Q: What does r2SCAN+rVV10 give for MgAl2HfO6 in No. 123 (remark: without LO-TO splitting)?
A: The top zone-centre optical mode is 896 cm⁻¹.

Task: estimate the PET-OMat-S+D3(BJ) (machine-learned potential) result for In2TeSe in R3m (remark: without LO-TO splitting).
Answer: top zone-centre optical mode 208 cm⁻¹

Q: What does PBEsol give for ordered Cd0.5Mg0.5Te in No. 156 (-1.6% (0001) biaxial strain) (remark: without LO-TO splitting)?
A: The top zone-centre optical mode is 253 cm⁻¹.

Q: What does LDA give for a sheet of Sb2Te3 (+1% biaxial strain in its plane) (remark: without LO-TO splitting)?
A: The top zone-centre optical mode is 176 cm⁻¹.

Q: What does PET-MAD-S 1.6 (machine-learned potential) give for Ti4C3N in No. 221 (remark: without LO-TO splitting)?
A: The top zone-centre optical mode is 593 cm⁻¹.

Task: estimate the rigid-ion Morse (force field) result for TiGeO4 in No. 65 (remark: without LO-TO splitting).
Answer: top zone-centre optical mode 929 cm⁻¹

Q: What does r²SCAN give for LuSiGeNbO8 in No. 119 (remark: without LO-TO splitting)?
A: The top zone-centre optical mode is 1043 cm⁻¹.

Q: What does r2SCAN+rVV10 give for 1T-platinum ditelluride (remark: without LO-TO splitting)?
A: The top zone-centre optical mode is 170 cm⁻¹.